First-principles data

an N vacancy near the Si₃N₄/polar-Al₀.₂₅Ga₀.₇₅N interfaces (3.4 Å into the amorphous Si3N4 from interface 1, the metal face, (0001), of Al0.25Ga0.75N against Si3N4, at a site bonded to 3 Si) was studied in HSE06 hybrid DFT (remark: one site in one model), where its M_tot (spin) for charge state +1 equals 0.00 μ_B and its R_min(Si-Si) across the vacancy (charge +1) equals 2.63 Å.

one O2 molecule on free-standing pristine monolayer 1H-MoS2 (in its physisorption well) was studied in HSE06-D3(BJ) on r2SCAN+rVV10 geometries, where its total m_spin equals 2 μ_B and its calculated Γ–Γ electronic gap with 81 membrane atoms per supercell equals 2.17 eV.